Task: estimate the DFT (PBEsol) result for a vanadium dopant on a Zr site in trigonal HfZrTiN<sub>3</sub> [P3m1] (on 1 of 4 sublattice sites).
Answer: substitution energy 1.84 eV

Task: estimate the r2SCAN+rVV10 result for C<sub>Se</sub> in trigonal PdTeSe [P3m1] (on 1 of 9 sublattice sites) (remark: doubtful: it includes the strain energy of another functional's geometry).
Answer: substitution energy 4.70 eV